Relaxed structures from a DFT study of BaTiO3 (P4mm); tetragonal perovskite structure, in tension along [111]

They can include metastable forms, forms that only their symmetry keeps from distorting, and reference structures, such as a clean host or a free molecule. Many lattices were held, and may come from another functional.

The crystal (BaTiO3), relaxed in r2SCAN with its tensile strain held at 1% and its other strains free:
{"group": "Cm", "cell": {"a": 5.719, "b": 5.676, "c": 4.033, "beta": 90.63}, "sites": [["Ba", "2a", 0.4926, 0.5, 0.9942], ["O", "2a", 0.0062, 0.5, 0.9694], ["O", "4b", 0.2613, 0.2451, 0.4798], ["Ti", "2a", 0.4785, 0, 0.5087]]}

The crystal (BaTiO3), relaxed in r2SCAN with its tensile strain held at 2.5% and its other strains free:
{"group": "Cm", "cell": {"a": 5.777, "b": 5.671, "c": 4.046, "beta": 91.49}, "sites": [["Ba", "2a", 0.4909, 0.5, 0.9953], ["O", "2a", 0.0075, 0.5, 0.9688], ["O", "4b", 0.2627, 0.2448, 0.4791], ["Ti", "2a", 0.4762, 0, 0.5098]]}

The crystal (BaTiO3), relaxed in r2SCAN with its tensile strain held at 1.75% and its other strains free:
{"group": "Cm", "cell": {"a": 5.749, "b": 5.674, "c": 4.038, "beta": 91.06}, "sites": [["Ba", "2a", 0.4917, 0.5, 0.9945], ["O", "2a", 0.0069, 0.5, 0.9695], ["O", "4b", 0.2621, 0.2449, 0.4796], ["Ti", "2a", 0.4772, 0, 0.5089]]}

The crystal (BaTiO3), relaxed in r2SCAN with its tensile strain held at 1.38% and its other strains free:
{"group": "Cm", "cell": {"a": 5.738, "b": 5.677, "c": 4.032, "beta": 90.84}, "sites": [["Ba", "2a", 0.492, 0.5, 0.9941], ["O", "2a", 0.0068, 0.5, 0.97], ["O", "4b", 0.2618, 0.2448, 0.4799], ["Ti", "2a", 0.4776, 0, 0.5081]]}

The crystal (BaTiO3), relaxed in r2SCAN with its tensile strain held at 5% and its other strains free:
{"group": "Cm", "cell": {"a": 5.877, "b": 5.667, "c": 4.069, "beta": 92.85}, "sites": [["Ba", "2a", 0.4875, 0.5, 0.9983], ["O", "2a", 0.0098, 0.5, 0.9668], ["O", "4b", 0.2651, 0.2443, 0.4771], ["Ti", "2a", 0.4725, 0, 0.5126]]}

The crystal (BaTiO3), relaxed in r2SCAN with its tensile strain held at 7.5% and its other strains free:
{"group": "Cm", "cell": {"a": 5.99, "b": 5.671, "c": 4.081, "beta": 94.12}, "sites": [["Ba", "2a", 0.4834, 0.5, 0.001], ["O", "2a", 0.0123, 0.5, 0.9662], ["O", "4b", 0.2677, 0.2436, 0.4754], ["Ti", "2a", 0.4689, 0, 0.514]]}

The crystal (BaTiO3), relaxed in r2SCAN with its tensile strain held at 10% and its other strains free:
{"group": "Cm", "cell": {"a": 6.261, "b": 5.782, "c": 3.936, "beta": 94.65}, "sites": [["Ba", "2a", 0.4742, 0.5, 0.999], ["O", "2a", 0.0197, 0.5, 0.9803], ["O", "4b", 0.2731, 0.2379, 0.4759], ["Ti", "2a", 0.46, 0, 0.501]]}

The crystal (BaTiO3), relaxed in r2SCAN with its tensile strain held at 8.75% and its other strains free:
{"group": "Cm", "cell": {"a": 6.165, "b": 5.752, "c": 3.967, "beta": 94.25}, "sites": [["Ba", "2a", 0.4778, 0.5, 0.998], ["O", "2a", 0.0173, 0.5, 0.9774], ["O", "4b", 0.2711, 0.2394, 0.4765], ["Ti", "2a", 0.4627, 0, 0.5037]]}

The crystal (BaTiO3), relaxed in r2SCAN with its tensile strain held at 8.12% and its other strains free:
{"group": "Cm", "cell": {"a": 6.023, "b": 5.675, "c": 4.08, "beta": 94.42}, "sites": [["Ba", "2a", 0.482, 0.5, 0.0016], ["O", "2a", 0.0132, 0.5, 0.9666], ["O", "4b", 0.2685, 0.2433, 0.475], ["Ti", "2a", 0.4678, 0, 0.5138]]}

The crystal (BaTiO3), relaxed in r2SCAN with its tensile strain held at 8.43% and its other strains free:
{"group": "Cm", "cell": {"a": 6.048, "b": 5.683, "c": 4.071, "beta": 94.52}, "sites": [["Ba", "2a", 0.4812, 0.5, 0.0018], ["O", "2a", 0.0139, 0.5, 0.9673], ["O", "4b", 0.269, 0.2429, 0.4748], ["Ti", "2a", 0.4671, 0, 0.5133]]}

The crystal (BaTiO3), relaxed in r2SCAN with its tensile strain held at 8.43% and its other strains free:
{"group": "Cm", "cell": {"a": 6.124, "b": 5.732, "c": 3.991, "beta": 94.22}, "sites": [["Ba", "2a", 0.479, 0.5, 0.9984], ["O", "2a", 0.0162, 0.5, 0.9753], ["O", "4b", 0.2704, 0.2403, 0.4763], ["Ti", "2a", 0.464, 0, 0.5056]]}

The crystal (BaTiO3), relaxed in r2SCAN with its tensile strain held at 12.5% and its other strains free:
{"group": "Cm", "cell": {"a": 6.456, "b": 5.854, "c": 3.877, "beta": 95.36}, "sites": [["Ba", "2a", 0.4673, 0.5, 0.0021], ["O", "2a", 0.0238, 0.5, 0.9853], ["O", "4b", 0.2768, 0.2351, 0.4738], ["Ti", "2a", 0.4553, 0, 0.4971]]}

The crystal (BaTiO3), relaxed in r2SCAN with its tensile strain held at 11.25% and its other strains free:
{"group": "Cm", "cell": {"a": 6.356, "b": 5.816, "c": 3.908, "beta": 95.03}, "sites": [["Ba", "2a", 0.4707, 0.5, 0.0003], ["O", "2a", 0.0218, 0.5, 0.9827], ["O", "4b", 0.2749, 0.2366, 0.475], ["Ti", "2a", 0.4576, 0, 0.4989]]}

The crystal (BaTiO3), relaxed in r2SCAN with its tensile strain held at 15% and its other strains free:
{"group": "Cm", "cell": {"a": 6.639, "b": 5.916, "c": 3.831, "beta": 96.09}, "sites": [["Ba", "2a", 0.4604, 0.5, 0.0048], ["O", "2a", 0.0269, 0.5, 0.9882], ["O", "4b", 0.2806, 0.2334, 0.4719], ["Ti", "2a", 0.4516, 0, 0.4952]]}

The crystal (BaTiO3), relaxed in r2SCAN with its tensile strain held at 17.5% and its other strains free:
{"group": "Cm", "cell": {"a": 6.802, "b": 5.968, "c": 3.798, "beta": 96.98}, "sites": [["Ba", "2a", 0.4552, 0.5, 0.0097], ["O", "2a", 0.0284, 0.5, 0.9914], ["O", "4b", 0.2838, 0.2322, 0.4683], ["Ti", "2a", 0.4488, 0, 0.4944]]}

The crystal (BaTiO3), relaxed in r2SCAN with its tensile strain held at 11.87% and its other strains free:
{"group": "Cm", "cell": {"a": 6.4, "b": 5.829, "c": 3.898, "beta": 95.23}, "sites": [["Ba", "2a", 0.469, 0.5, 0.0015], ["O", "2a", 0.0226, 0.5, 0.9835], ["O", "4b", 0.2758, 0.2361, 0.4743], ["Ti", "2a", 0.4567, 0, 0.4984]]}

The crystal (BaTiO3), relaxed in PBEsol with its tensile strain held at 1% and its other strains free:
{"group": "Cm", "cell": {"a": 5.672, "b": 5.631, "c": 3.998, "beta": 90.6}, "sites": [["Ba", "2a", 0.4931, 0.5, 0.9932], ["O", "2a", 0.0061, 0.5, 0.9733], ["O", "4b", 0.2596, 0.2468, 0.4801], ["Ti", "2a", 0.4815, 0, 0.5053]]}

The crystal (BaTiO3), relaxed in PBEsol with its tensile strain held at 2.5% and its other strains free:
{"group": "Cm", "cell": {"a": 5.725, "b": 5.62, "c": 4.015, "beta": 91.49}, "sites": [["Ba", "2a", 0.4917, 0.5, 0.9948], ["O", "2a", 0.0072, 0.5, 0.9719], ["O", "4b", 0.2609, 0.2466, 0.4789], ["Ti", "2a", 0.4794, 0, 0.5074]]}

The crystal (BaTiO3), relaxed in PBEsol with its tensile strain held at 1.75% and its other strains free:
{"group": "R3m", "cell": {"a": 5.627, "c": 7.026}, "sites": [["Ba", "3a", 0, 0, 0.9925], ["O", "9b", 0.0047, 0.5023, 0.0091], ["Ti", "3a", 0, 0, 0.4803]]}

The crystal (BaTiO3), relaxed in PBEsol with its tensile strain held at 5% and its other strains free:
{"group": "Cm", "cell": {"a": 5.818, "b": 5.611, "c": 4.042, "beta": 92.89}, "sites": [["Ba", "2a", 0.4885, 0.5, 0.9977], ["O", "2a", 0.0096, 0.5, 0.9695], ["O", "4b", 0.2632, 0.2462, 0.4771], ["Ti", "2a", 0.4755, 0, 0.5106]]}

The crystal (BaTiO3), relaxed in PBEsol with its tensile strain held at 7.5% and its other strains free:
{"group": "Cm", "cell": {"a": 5.915, "b": 5.606, "c": 4.07, "beta": 94.23}, "sites": [["Ba", "2a", 0.4841, 0.5, 0.0021], ["O", "2a", 0.012, 0.5, 0.9671], ["O", "4b", 0.2658, 0.246, 0.4746], ["Ti", "2a", 0.4723, 0, 0.5136]]}

The crystal (BaTiO3), relaxed in PBEsol with its tensile strain held at 10% and its other strains free:
{"group": "Cm", "cell": {"a": 6.016, "b": 5.604, "c": 4.094, "beta": 95.5}, "sites": [["Ba", "2a", 0.4785, 0.5, 0.0072], ["O", "2a", 0.0148, 0.5, 0.9651], ["O", "4b", 0.2686, 0.2458, 0.472], ["Ti", "2a", 0.4694, 0, 0.5157]]}

The crystal (BaTiO3), relaxed in PBEsol with its tensile strain held at 12.5% and its other strains free:
{"group": "Cm", "cell": {"a": 6.125, "b": 5.605, "c": 4.114, "beta": 96.72}, "sites": [["Ba", "2a", 0.4728, 0.5, 0.012], ["O", "2a", 0.0176, 0.5, 0.9637], ["O", "4b", 0.2714, 0.2455, 0.4697], ["Ti", "2a", 0.4667, 0, 0.5171]]}

The crystal (BaTiO3), relaxed in PBEsol with its tensile strain held at 15% and its other strains free:
{"group": "Cm", "cell": {"a": 6.502, "b": 5.792, "c": 3.87, "beta": 96.61}, "sites": [["Ba", "2a", 0.4616, 0.5, 0.0081], ["O", "2a", 0.0251, 0.5, 0.9862], ["O", "4b", 0.2788, 0.2375, 0.4705], ["Ti", "2a", 0.4558, 0, 0.4966]]}

The crystal (BaTiO3), relaxed in PBEsol with its tensile strain held at 12.5% and its other strains free:
{"group": "Cm", "cell": {"a": 6.319, "b": 5.73, "c": 3.918, "beta": 95.87}, "sites": [["Ba", "2a", 0.4682, 0.5, 0.0044], ["O", "2a", 0.0222, 0.5, 0.9814], ["O", "4b", 0.2748, 0.2397, 0.4727], ["Ti", "2a", 0.4599, 0, 0.5009]]}

The crystal (BaTiO3), relaxed in PBEsol with its tensile strain held at 11.25% and its other strains free:
{"group": "Cm", "cell": {"a": 6.069, "b": 5.604, "c": 4.106, "beta": 96.12}, "sites": [["Ba", "2a", 0.4756, 0.5, 0.0098], ["O", "2a", 0.0162, 0.5, 0.9641], ["O", "4b", 0.2701, 0.2457, 0.4707], ["Ti", "2a", 0.468, 0, 0.5166]]}

The crystal (BaTiO3), relaxed in PBEsol with its tensile strain held at 11.25% and its other strains free:
{"group": "Cm", "cell": {"a": 6.219, "b": 5.696, "c": 3.952, "beta": 95.5}, "sites": [["Ba", "2a", 0.472, 0.5, 0.0032], ["O", "2a", 0.02, 0.5, 0.9784], ["O", "4b", 0.2728, 0.2412, 0.4735], ["Ti", "2a", 0.4625, 0, 0.5035]]}

The crystal (BaTiO3), relaxed in PBEsol with its tensile strain held at 10.63% and its other strains free:
{"group": "Cm", "cell": {"a": 6.043, "b": 5.603, "c": 4.101, "beta": 95.81}, "sites": [["Ba", "2a", 0.4771, 0.5, 0.0085], ["O", "2a", 0.0155, 0.5, 0.9645], ["O", "4b", 0.2694, 0.2457, 0.4714], ["Ti", "2a", 0.4687, 0, 0.5163]]}

The crystal (BaTiO3), relaxed in PBEsol with its tensile strain held at 10.63% and its other strains free:
{"group": "Cm", "cell": {"a": 6.168, "b": 5.679, "c": 3.971, "beta": 95.32}, "sites": [["Ba", "2a", 0.474, 0.5, 0.0027], ["O", "2a", 0.0188, 0.5, 0.9767], ["O", "4b", 0.2717, 0.2419, 0.4738], ["Ti", "2a", 0.4639, 0, 0.505]]}

The crystal (BaTiO3), relaxed in PBEsol with its tensile strain held at 10.32% and its other strains free:
{"group": "Cm", "cell": {"a": 6.03, "b": 5.603, "c": 4.098, "beta": 95.66}, "sites": [["Ba", "2a", 0.4779, 0.5, 0.0078], ["O", "2a", 0.0151, 0.5, 0.9647], ["O", "4b", 0.269, 0.2458, 0.4717], ["Ti", "2a", 0.469, 0, 0.5161]]}

The crystal (BaTiO3), relaxed in PBEsol with its tensile strain held at 10.94% and its other strains free:
{"group": "Cm", "cell": {"a": 6.205, "b": 5.694, "c": 3.949, "beta": 95.37}, "sites": [["Ba", "2a", 0.4724, 0.5, 0.0028], ["O", "2a", 0.0196, 0.5, 0.9791], ["O", "4b", 0.2726, 0.2413, 0.4737], ["Ti", "2a", 0.4627, 0, 0.5026]]}

The crystal (BaTiO3), relaxed in PBEsol with its tensile strain held at 10.32% and its other strains free:
{"group": "Cm", "cell": {"a": 6.075, "b": 5.629, "c": 4.05, "beta": 95.51}, "sites": [["Ba", "2a", 0.4767, 0.5, 0.0056], ["O", "2a", 0.0162, 0.5, 0.9691], ["O", "4b", 0.2699, 0.2445, 0.4725], ["Ti", "2a", 0.4673, 0, 0.5123]]}

The crystal (BaTiO3), relaxed in PBEsol with its tensile strain held at 17.5% and its other strains free:
{"group": "Cm", "cell": {"a": 6.698, "b": 5.864, "c": 3.81, "beta": 97.25}, "sites": [["Ba", "2a", 0.4551, 0.5, 0.0101], ["O", "2a", 0.0283, 0.5, 0.9907], ["O", "4b", 0.2825, 0.2353, 0.4684], ["Ti", "2a", 0.4517, 0, 0.4945]]}

The crystal (BaTiO3), relaxed in PBEsol with its tensile strain held at 12.81% and its other strains free:
{"group": "Cm", "cell": {"a": 6.346, "b": 5.741, "c": 3.909, "beta": 95.93}, "sites": [["Ba", "2a", 0.4672, 0.5, 0.0048], ["O", "2a", 0.0228, 0.5, 0.9823], ["O", "4b", 0.2754, 0.2393, 0.4724], ["Ti", "2a", 0.4592, 0, 0.5]]}

The crystal (BaTiO3), relaxed in PBEsol with its tensile strain held at 13.13% and its other strains free:
{"group": "Cm", "cell": {"a": 6.372, "b": 5.75, "c": 3.9, "beta": 96.02}, "sites": [["Ba", "2a", 0.4662, 0.5, 0.0052], ["O", "2a", 0.0233, 0.5, 0.983], ["O", "4b", 0.276, 0.2389, 0.4722], ["Ti", "2a", 0.4585, 0, 0.4994]]}

The crystal (BaTiO3), relaxed in PBEsol with its tensile strain held at 13.75% and its other strains free:
{"group": "Cm", "cell": {"a": 6.42, "b": 5.768, "c": 3.885, "beta": 96.19}, "sites": [["Ba", "2a", 0.4645, 0.5, 0.0059], ["O", "2a", 0.0242, 0.5, 0.9843], ["O", "4b", 0.2769, 0.2382, 0.4717], ["Ti", "2a", 0.4574, 0, 0.4984]]}

The crystal (BaTiO3), relaxed in RPBE with its tensile strain held at 1% and its other strains free:
{"group": "Cm", "cell": {"a": 5.845, "b": 5.778, "c": 4.172, "beta": 91.13}, "sites": [["Ba", "2a", 0.4882, 0.5, 0.0021], ["O", "2a", 0.0075, 0.5, 0.9585], ["O", "4b", 0.2659, 0.2438, 0.4761], ["Ti", "2a", 0.4726, 0, 0.5193]]}

The crystal (BaTiO3), relaxed in RPBE with its tensile strain held at 2.5% and its other strains free:
{"group": "Cm", "cell": {"a": 6.124, "b": 5.934, "c": 3.959, "beta": 91.11}, "sites": [["Ba", "2a", 0.4777, 0.5, 0.9904], ["O", "2a", 0.0195, 0.5, 0.9814], ["O", "4b", 0.2708, 0.2358, 0.4827], ["Ti", "2a", 0.4611, 0, 0.4947]]}

The crystal (BaTiO3), relaxed in RPBE with its tensile strain held at 1.75% and its other strains free:
{"group": "Cm", "cell": {"a": 6.083, "b": 5.926, "c": 3.961, "beta": 90.75}, "sites": [["Ba", "2a", 0.4791, 0.5, 0.9895], ["O", "2a", 0.0187, 0.5, 0.9823], ["O", "4b", 0.2701, 0.2362, 0.4836], ["Ti", "2a", 0.4621, 0, 0.4931]]}

The crystal (BaTiO3), relaxed in RPBE with its tensile strain held at 1.38% and its other strains free:
{"group": "Cm", "cell": {"a": 6.062, "b": 5.923, "c": 3.962, "beta": 90.57}, "sites": [["Ba", "2a", 0.4799, 0.5, 0.9889], ["O", "2a", 0.0183, 0.5, 0.9827], ["O", "4b", 0.2696, 0.2363, 0.4841], ["Ti", "2a", 0.4626, 0, 0.4922]]}

The crystal (BaTiO3), relaxed in RPBE with its tensile strain held at 5% and its other strains free:
{"group": "Cm", "cell": {"a": 6.296, "b": 5.982, "c": 3.925, "beta": 92.01}, "sites": [["Ba", "2a", 0.4709, 0.5, 0.993], ["O", "2a", 0.0235, 0.5, 0.983], ["O", "4b", 0.2744, 0.2339, 0.481], ["Ti", "2a", 0.4569, 0, 0.494]]}

The crystal (BaTiO3), relaxed in RPBE with its tensile strain held at 7.5% and its other strains free:
{"group": "Cm", "cell": {"a": 6.473, "b": 6.038, "c": 3.89, "beta": 92.84}, "sites": [["Ba", "2a", 0.4637, 0.5, 0.9955], ["O", "2a", 0.0269, 0.5, 0.9847], ["O", "4b", 0.2781, 0.2321, 0.4793], ["Ti", "2a", 0.4532, 0, 0.4933]]}

The crystal (BaTiO3), relaxed in RPBE with its tensile strain held at 10% and its other strains free:
{"group": "Cm", "cell": {"a": 6.657, "b": 6.1, "c": 3.85, "beta": 93.55}, "sites": [["Ba", "2a", 0.4558, 0.5, 0.9989], ["O", "2a", 0.0299, 0.5, 0.9864], ["O", "4b", 0.2822, 0.2306, 0.4771], ["Ti", "2a", 0.45, 0, 0.4924]]}

The crystal (BaTiO3), relaxed in RPBE with its tensile strain held at 15% and its other strains free:
{"group": "Cm", "cell": {"a": 7.035, "b": 6.215, "c": 3.786, "beta": 94.61}, "sites": [["Ba", "2a", 0.4386, 0.5, 0.0027], ["O", "2a", 0.0335, 0.5, 0.9904], ["O", "4b", 0.2914, 0.229, 0.474], ["Ti", "2a", 0.4452, 0, 0.4909]]}

The crystal (BaTiO3), relaxed in RPBE with its tensile strain held at 12.5% and its other strains free:
{"group": "Cm", "cell": {"a": 6.844, "b": 6.158, "c": 3.816, "beta": 94.15}, "sites": [["Ba", "2a", 0.4474, 0.5, 0.0013], ["O", "2a", 0.0321, 0.5, 0.9884], ["O", "4b", 0.2866, 0.2296, 0.4753], ["Ti", "2a", 0.4473, 0, 0.4916]]}
